DFT results

With DFT-PBEsol, we obtain for monoclinic V₃Te₄ (C2/m, monoclinic) a density of states within about 0.2 eV of the Fermi energy of 0.746 states/eV per atom, a DOS spin polarization near EF of 11.50 % and a max. atomic spin moment ms of 1.617 μ_B. With PBE+rVV10L, we obtain for orthorhombic TaZrTi₂Si₄ (Pmmm, orthorhombic) a density of states within about 0.2 eV of the Fermi energy of 0.567 states/eV per atom. With DFT (r2SCAN), we obtain for tetragonal AgTe₂Se (I4/mmm, tetragonal) (remark: doubtful) a density of states within about 0.2 eV of the Fermi energy of 0.504 states/eV per atom. With DFT (r2SCAN), we obtain for dhcp aluminum (applied [11̄00]–[112̄0] shear of +2.25%) a density of states within about 0.2 eV of the Fermi energy of 0.366 states/eV per atom, a mean Fermi speed of 13.55 10⁵ m/s, an energy relative to the unstrained structure of 1.474 meV atom⁻¹ and a shear component of the stress tensor of 0.952 GPa.